First-principles data

Task: estimate the r2SCAN result for an O atom (bonded to 1 In, 1 Ga and 1 Zn; 2.53 Å from the defect) at interstitial H (charge -1; as a hydroxyl; nearest metals Ga at 2.4 Å, Ga at 2.4 Å, Zn at 2.6 Å, Zn at 3.1 Å and Zn at 3.1 Å) in am-InGaZnO4 (remark: such values missed their lab check; a learned potential made the glass; metals trap two of the electrons, and in HSE06 such forms are almost never as stable as charge +1; includes a lasting rearrangement of the glass).
Answer: quadrupole coupling C_Q of ¹⁷O 5.09 MHz and field-gradient asymmetry η 0.38

Q: What does r2SCAN give for an O atom (bonded to 3 In and 1 Zn; 2.85 Å from the defect) at an O vacancy holding one H (charge +1; as H on metal; the missing O was bonded to 3 In and 1 Zn; nearest metals In at 1.9 Å, In at 2.2 Å, In at 2.3 Å, Ga at 3.5 Å and Zn at 3.5 Å) in amorphous indium gallium zinc oxide with an atomic ratio of In:Ga:Zn = 2:1:1 (remark: such values missed their lab check; a learned potential made the glass; includes a lasting rearrangement of the glass)?
A: The quadrupole coupling C_Q of ¹⁷O is -2.52 MHz and the field-gradient asymmetry η is 0.55.